{"formula": "gaseous GeH(NH2)", "case": "name: amidohydridogermanium", "xc": "G0W0@ωB97X-D3(BJ)//ωB97X-D3(BJ)", "remark": "not checked against measurements", "binding energy of occupied level 6 (counted from the highest, with levels of like energy grouped) [eV]": 26.7}